Calculated properties

At the HSE06 level, an O vacancy with added H near the interface of SiO2 on the polar faces of 4H-SiC (depth 5.0 Å from interface 1 into amorphous SiO2, 4H-SiC Si face (0001)) (remark: one site in one model) shows a net spin moment of the cell at charge +1 of 0.00 μ_B, a shortest bond length of the H atom, to Si, charge state +1 of 1.678 Å and a net atomic charge on the H atom from IAO population analysis, charge state +1 of -0.27 e.